Simulation summary

H4NiO2F2 (space group C2/m) by r2SCAN+rVV10 => maximum atom-resolved spin moment 1.752 Bohr magnetons, median photon energy of the optical transitions 14.48 eV
cubic MnCo2Ge (space group Fm-3m), +1.6% biaxial strain in the (001) plane by PBEsol => net spin moment 1.25 Bohr magnetons per atom; vs measured: unstrained MnCo2Ge (Fm-3m): saturation moment per atom = 1.28 μB
orthorhombic Ga6AlPSb6 (space group Imm2), -2% biaxial strain in the (001) plane by PBEsol => volume per atom 26.6 Å3/atom
ScZr4TiPb4 (space group P4/m) by LDA => formation energy from the elements -0.21 eV atom⁻¹
Hf2BiSb3 (space group Fmm2) by LAK => theoretical energy band gap 0.00 eV
MgSn3Se3Te (space group Pmm2) by MACE-MPA-0 (machine-learned potential) => lowest zone-center optical phonon frequency (negative if imaginary) -95.99 cm^-1
rhombohedral Ti4IrNi3 (space group R-3m), +1.6% biaxial strain in the (0001) plane, other dimensions held by PET-OMat-S (machine-learned potential) => energy relative to the unstrained structure 8.181 meV/atom, mean in-plane stress σ∥ (positive = tensile) 5.664 GPa
tetragonal Fe7Co (space group I4/mmm) by PBEsol => formation energy from the elements 0.00 eV atom⁻¹
tetragonal MgMnSe2 (space group P-4m2) by PBEsol+SOC => maximum atom-resolved spin moment 4.276 Bohr magnetons, maximum absolute m_orb over all atomic sites 0.012 Bohr magnetons
tetragonal Sr2Fe2OSe2F2 (space group I4/mmm), spins ferromagnetic by BEEF-vdW (remark: doubtful: it includes the strain energy of another functional's geometry) => formation energy from the elements -2.05 eV atom⁻¹
palmierite-type Ba3Nb2O8 by HSE06 => average electron effective mass 0.43 m0
tetragonal TiNi4Pt5 (space group P4/mmm) by r²SCAN (remark: doubtful) => net spin moment 0.51 Bohr magnetons per atom
tetragonal CrMnPt6 (space group P4/mmm), -1% biaxial strain in the (110) plane by PBEsol+DMFT => theoretical energy band gap 0.00 eV
monoclinic Mg2Pd2Ga3 (space group C2/m) by SevenNet-l3i5 (machine-learned potential) => volume per atom 17.5 Å3/atom
Co2SSe (space group I-42d) by AM05 => formation energy from the elements -0.14 eV atom⁻¹
cubic LiScPdGe (space group P-43m), -1.5% biaxial strain in the (111) plane by r²SCAN => lattice parameter along the a axis 6.359 Å, mass per unit volume 5.968 g/cm3, average nearest-neighbor distance 2.627 Å, shortest Ge–neighbor distance in the first coordination shell 2.458 Å, longest Ge–neighbour distance in the first coordination sphere 2.882 Å, out-of-plane strain normal to (111) 1.374 %